Relaxed structures from a DFT study of an ordered monolayer of the carboxylic acid C13H26O2 (R-COOH → RCOO* + H*, R = dodecyl, H* on a surface anion) on bare rutile SnO2(110)

They can include metastable forms, forms that only their symmetry keeps from distorting, and reference structures, such as a clean host or a free molecule. Many lattices were held, and may come from another functional. Learned potentials proposed many of the starting structures, and made any amorphous part.

A slab (26 C, 52 H, 52 O and 24 Sn atoms), relaxed in rev-vdW-DF2 with the first 36 atoms held:
154
Lattice="-9.0874 1.8329 0 1.2239 -7.3316 0 0 0 48" pbc="T T F"
O -0.701 -4.583 1
O -7.167 -0.917 1
O -4.546 0.916 1
Sn -2.011 -5.499 2.164
Sn 0.61 -3.666 2.164
Sn -5.856 0 2.164
O -5.841 -5.604 2.286
O -3.22 -3.771 2.286
O -7.269 -3.562 2.285
O -0.599 -1.938 2.286
O -4.648 -1.729 2.285
O -2.027 0.104 2.285
Sn -5.245 -3.666 2.57
Sn -2.623 -1.833 2.57
Sn -0.002 0 2.57
O -0.701 -4.583 3.616
O -7.167 -0.917 3.616
O -4.546 0.916 3.616
O -5.245 -3.666 4.556
O -2.624 -1.833 4.556
O -0.003 0 4.556
Sn -0.701 -4.582 5.634
Sn -7.167 -0.917 5.634
Sn -4.546 0.916 5.634
O -1.258 -6.576 5.745
O -2.765 -4.422 5.744
O -7.725 -2.91 5.745
O -0.144 -2.589 5.744
O -5.103 -1.077 5.745
O -6.61 1.077 5.744
Sn -6.555 -4.582 5.898
Sn -3.934 -2.749 5.898
Sn -1.313 -0.916 5.898
O -5.245 -3.666 7.166
O -2.623 -1.833 7.166
O -0.002 0 7.166
O -0.691 -4.597 7.77
O -7.154 -0.932 7.768
O -4.531 0.899 7.776
O -5.795 -5.653 9.14
Sn -2.004 -5.509 9.093
Sn -8.472 -1.839 9.095
Sn -5.849 -0.006 9.09
O -3.183 -3.823 9.19
O -7.291 -3.516 9.196
O -0.564 -1.994 9.153
O -4.671 -1.692 9.241
O -2.056 0.138 9.21
Sn -9.077 1.823 9.241
Sn -5.239 -3.679 9.263
Sn -2.61 -1.845 9.26
O -0.72 -4.575 10.435
O -7.168 -0.884 10.434
O -3.335 -6.396 10.462
O -5.19 -3.789 11.336
O -2.588 -1.86 11.338
O -9.027 1.774 11.265
O -7.675 -2.933 12.394
O -1.241 -6.569 12.511
Sn -0.643 -4.611 12.507
O -0.142 -2.619 12.481
O -5.113 -1.122 12.548
Sn -7.168 -0.945 12.506
Sn -4.522 0.889 12.529
Sn -3.917 -2.788 12.615
Sn -6.574 -4.643 12.695
Sn -1.249 -0.904 12.656
O -6.562 1.012 12.736
O -2.704 -4.45 12.762
O -5.233 -3.659 14.001
O -2.664 -1.783 14.018
O -0.02 0 13.959
H -3.178 -1.047 14.457
O -0.283 -4.371 14.623
O -7.469 -1.23 14.631
O -4.23 0.472 14.596
H -4.792 -4.313 14.661
C -8.446 -1.844 15.187
C -3.457 -6.29 15.689
O -4.184 -5.28 15.732
H -0.906 -6.846 16.25
H -5.63 -2.468 16.523
C 0.508 -3.544 16.684
H -0.216 -2.715 16.825
H -4.352 -0.733 16.809
C -4.194 0.35 16.941
H 0.009 -4.453 17.046
H -6.861 -0.487 17.149
C -1.478 -6.713 17.187
H -6.749 -3.549 17.339
C -6.256 -2.564 17.429
H -1.367 -5.656 17.481
C -7.305 -1.443 17.474
H -0.063 -0.182 17.619
H -3.51 -3.19 17.837
H -4.794 0.692 17.799
H -2.262 -1.339 17.979
C -2.124 -0.281 18.275
H -4.488 -4.501 18.479
H -7.613 -1.299 18.524
C -0.644 -0.022 18.55
C -4.173 -3.462 18.682
C -5.393 -2.544 18.695
H 0.724 -6.291 18.824
H -5.057 -1.508 18.894
H -7.111 1.02 19.031
H -1.452 -3.902 19.208
H -2.7 -0.148 19.213
H -0.248 -1.971 19.397
H -6.036 -2.811 19.559
C -0.088 -0.908 19.664
H -2.364 -5.287 19.823
C -2.121 -4.228 20.029
C -3.399 -3.392 19.999
C -7.696 1.157 19.961
H -3.142 -2.336 20.216
H -6.319 -5.123 20.265
H -5.087 0.352 20.423
H 0.592 -4.614 20.601
H -0.677 -0.742 20.588
H -7.31 -0.826 20.731
H -4.062 -3.714 20.826
C -7.154 0.225 21.044
H -0.325 -6.009 21.183
C -0.089 -4.951 21.408
C -1.375 -4.129 21.36
C -5.673 0.431 21.36
H -1.139 -3.068 21.567
H -4.291 -5.87 21.734
H -3.066 -0.438 21.76
H -6.484 -3.523 21.991
H -5.299 -1.599 21.986
H -7.745 0.352 21.972
H -2.047 -4.455 22.178
C -5.135 -0.576 22.375
H -7.421 -4.926 22.513
C -3.652 -0.399 22.7
C 0.64 -4.877 22.75
C -7.17 -3.884 22.781
H -8.203 -1.99 22.983
H -1.019 -1.281 23.089
H -3.482 0.611 23.122
H -3.27 -2.456 23.229
H -5.726 -0.504 23.309
H -0.041 -5.218 23.554
C -3.115 -1.454 23.668
C -1.636 -1.261 24.002
H -5.533 -4.47 24.108
C -6.454 -3.864 24.13
H -6.172 -2.838 24.417
H -1.465 -0.29 24.496
H -3.712 -1.432 24.598
H -1.262 -2.05 24.673
H -7.1 -4.268 24.927

A slab (13 C, 26 H, 34 O and 16 Sn atoms), relaxed in rev-vdW-DF2 with the first 24 atoms held:
89
Lattice="5.2423 3.6658 0 -3.8451 5.4987 0 0 0 48" pbc="T T F"
O 0.697 4.582 1
O 3.318 6.415 1
Sn -0.614 3.666 2.164
Sn 2.007 5.498 2.164
O 0.594 1.937 2.285
O 3.216 3.77 2.285
O -1.823 5.394 2.286
O 0.799 7.226 2.286
Sn 2.619 1.833 2.57
Sn 5.24 3.666 2.57
O 0.697 4.582 3.616
O 3.318 6.415 3.616
O 2.619 1.833 4.556
O 5.24 3.666 4.556
Sn 0.696 4.582 5.634
Sn 3.317 6.415 5.634
O 0.139 2.589 5.745
O 2.76 4.421 5.745
O -1.367 4.743 5.744
O 1.254 6.576 5.744
Sn 1.308 0.917 5.898
Sn 3.93 2.749 5.898
O 2.619 1.833 7.166
O 5.24 3.666 7.166
O -1.91 2.748 7.766
O 0.69 4.567 7.772
Sn -0.614 3.661 9.113
Sn 2.009 5.497 9.064
O 0.56 1.975 9.215
O 3.188 3.818 9.184
O -1.795 5.341 9.194
O 0.838 7.182 9.15
Sn -1.219 7.328 9.238
Sn 1.393 9.156 9.279
O 0.711 4.615 10.444
O 3.285 6.408 10.432
O -1.169 7.314 11.265
O 1.376 9.111 11.371
O 0.145 2.584 12.374
Sn -1.904 2.744 12.494
Sn 0.692 4.574 12.515
O -1.379 4.725 12.489
Sn -2.5 6.436 12.621
O 2.752 4.448 12.702
Sn 0.043 8.201 12.714
O 1.298 6.547 12.752
O 0.003 0.025 14.047
O 2.568 1.823 13.951
H -0.45 0.678 14.624
O -1.427 2.842 14.641
O 0.353 4.303 14.623
C -0.544 3.601 15.198
H 1.953 2.566 16.265
C -0.601 3.692 16.705
H -1.339 4.493 16.913
H 1.172 4.901 16.881
H -1.042 2.758 17.09
H 0.498 7.179 17.246
C 1.741 2.855 17.312
C 0.738 4.009 17.364
H 3.54 4.047 17.462
H 1.301 1.966 17.808
C 3.041 3.232 18.025
C 0.175 7.578 18.227
H 0.553 4.28 18.418
H -3.247 5.057 18.482
H 2.608 6.268 18.587
H -0.35 6.747 18.741
H 2.793 3.661 19.016
C 1.392 7.991 19.057
H -0.439 2.042 19.536
C 2.28 6.825 19.484
H -1.23 4.424 19.767
H 1.047 8.531 19.959
H 1.68 6.108 20.079
C -1.738 3.591 20.292
H 1.798 1.39 20.384
C -0.74 2.457 20.517
H 0.989 3.735 20.783
H 4.001 5.293 21.052
C 0.515 2.869 21.288
H -2.062 4.004 21.266
C 1.535 1.735 21.401
H 3.301 2.987 21.675
H 1.059 0.87 21.898
C 2.806 2.125 22.154
H -0.314 6.794 22.18
H 0.234 3.222 22.299
H 2.581 2.409 23.195

A slab (13 C, 26 H, 34 O and 16 Sn atoms), relaxed in rev-vdW-DF2 with the first 24 atoms held:
89
Lattice="5.2423 3.6658 0 -3.8451 5.4987 0 0 0 48" pbc="T T F"
O 0.697 4.582 1
O 3.318 6.415 1
Sn -0.614 3.666 2.164
Sn 2.007 5.498 2.164
O 0.594 1.937 2.285
O 3.216 3.77 2.285
O -1.823 5.394 2.286
O 0.799 7.226 2.286
Sn 2.619 1.833 2.57
Sn 5.24 3.666 2.57
O 0.697 4.582 3.616
O 3.318 6.415 3.616
O 2.619 1.833 4.556
O 5.24 3.666 4.556
Sn 0.696 4.582 5.634
Sn 3.317 6.415 5.634
O 0.139 2.589 5.745
O 2.76 4.421 5.745
O -1.367 4.743 5.744
O 1.254 6.576 5.744
Sn 1.308 0.917 5.898
Sn 3.93 2.749 5.898
O 2.619 1.833 7.166
O 5.24 3.666 7.166
O 0.699 4.601 7.772
O 3.299 6.419 7.767
O 0.553 1.985 9.146
Sn -0.618 3.67 9.065
Sn 2.002 5.505 9.114
Sn 2.609 1.839 9.238
O 3.186 3.825 9.193
O -1.798 5.349 9.192
O 0.83 7.192 9.22
Sn -0.004 0.012 9.28
O -1.893 2.754 10.432
O 0.68 4.549 10.449
O 2.553 1.86 11.265
O 0.005 0.067 11.372
O 1.239 6.589 12.365
O 2.761 4.447 12.505
Sn 0.689 4.602 12.524
Sn 3.287 6.428 12.489
Sn 3.885 2.736 12.621
Sn 1.342 0.973 12.714
O -1.372 4.725 12.693
O 0.085 2.627 12.765
O -1.184 7.35 13.952
O 1.389 9.138 14.049
O 1.008 4.884 14.639
O 2.807 6.327 14.628
H 1.853 8.474 14.605
C 1.942 5.556 15.198
H 1.018 2.779 16.24
H 3.377 3.691 16.232
C 2.085 5.394 16.685
H -1.083 6.641 16.747
C 2.651 3.99 17.011
H 2.764 6.178 17.047
C 1.588 2.906 17.177
H 1.099 5.518 17.162
H -3.348 5.768 17.353
C 2.213 1.577 17.605
H 0.867 3.236 17.952
H 3.223 4.074 17.951
H -1.465 4.26 17.959
C -2.642 6.068 18.152
H -0.88 7.275 18.396
C -1.984 4.828 18.757
H 1.468 7.285 18.789
H 0.589 1.064 18.931
H 3.579 5.862 19.294
H -1.192 5.144 19.463
C 2.276 7.579 19.486
H 1.231 5.037 19.711
C 2.929 6.322 20.064
H 3.217 3.571 20.278
H 1.781 8.146 20.298
C 1.918 5.282 20.546
H 0.865 2.737 20.565
H -1.639 2.938 20.895
C 2.55 3.988 21.058
H -1.058 6.689 21.146
H 1.284 5.722 21.34
C 1.511 2.932 21.441
C 2.13 1.62 21.92
H 3.199 4.207 21.928
H 0.847 3.342 22.224
H -2.486 6.368 22.159
H -1.104 7.273 22.825

A slab (13 C, 26 H, 34 O and 16 Sn atoms), relaxed in rev-vdW-DF2 with the first 24 atoms held:
89
Lattice="5.2423 3.6658 0 -3.8451 5.4987 0 0 0 48" pbc="T T F"
O 0.697 4.582 1
O 3.318 6.415 1
Sn -0.614 3.666 2.164
Sn 2.007 5.498 2.164
O 0.594 1.937 2.285
O 3.216 3.77 2.285
O -1.823 5.394 2.286
O 0.799 7.226 2.286
Sn 2.619 1.833 2.57
Sn 5.24 3.666 2.57
O 0.697 4.582 3.616
O 3.318 6.415 3.616
O 2.619 1.833 4.556
O 5.24 3.666 4.556
Sn 0.696 4.582 5.634
Sn 3.317 6.415 5.634
O 0.139 2.589 5.745
O 2.76 4.421 5.745
O -1.367 4.743 5.744
O 1.254 6.576 5.744
Sn 1.308 0.917 5.898
Sn 3.93 2.749 5.898
O 2.619 1.833 7.166
O 5.24 3.666 7.166
O 0.718 4.574 7.767
O 3.317 6.394 7.772
Sn -0.611 3.662 9.064
O -1.78 5.347 9.142
Sn 2.013 5.493 9.113
O 0.568 1.982 9.198
O 3.185 3.806 9.223
Sn -3.836 5.49 9.239
O 0.828 7.171 9.187
Sn -1.225 7.32 9.28
O 0.662 4.582 10.428
O -1.914 2.789 10.45
O -3.771 5.456 11.266
O -1.228 7.257 11.372
O 2.779 4.41 12.345
Sn 0.73 4.565 12.482
Sn 3.322 6.398 12.527
O 1.251 6.545 12.526
Sn 0.129 8.26 12.623
O 0.143 2.604 12.678
Sn -2.569 6.356 12.714
O -1.309 4.704 12.78
O 2.617 1.868 14.046
O 5.19 3.657 13.952
H 2.143 2.542 14.584
O 1.266 4.6 14.613
O 3.019 6.093 14.647
C 2.168 5.313 15.195
H -0.272 6.294 16.286
C 2.259 5.17 16.697
H 0.488 3.951 16.881
H 3.006 4.369 16.873
H 2.702 6.097 17.093
H 1.172 1.676 17.261
C -0.077 5.988 17.332
H -1.885 4.808 17.416
C 0.929 4.838 17.366
H 0.359 6.87 17.844
C -1.387 5.597 18.014
C 1.487 1.254 18.235
H 4.894 3.792 18.436
H 1.123 4.559 18.416
H -0.937 2.579 18.601
H 2.011 2.069 18.774
C 0.256 0.833 19.04
H -1.155 5.14 18.995
C -0.62 1.999 19.487
H 2.116 6.806 19.537
H 2.878 4.41 19.736
H -3.262 5.763 19.93
H -0.016 2.696 20.102
C 3.388 5.23 20.278
H -0.123 7.469 20.376
C 2.398 6.368 20.514
H 0.654 5.104 20.724
H -2.343 3.516 21.074
H 3.701 4.798 21.248
C 1.129 5.951 21.257
C 0.118 7.092 21.386
H -1.66 5.846 21.587
H 0.592 7.937 21.918
H 1.957 2.022 22.146
C -1.168 6.688 22.103
H 1.393 5.57 22.262
H -0.964 6.366 23.137
